According to r2SCAN+rVV10, rhombohedral ScSb3STe5 [R3m] has an effective mass of electrons of 0.21 m_0.